intermetallic WCr$_{10}$ (space group #12), +1% (010) biaxial strain; HSE06; computed energy gap: 0.0 eV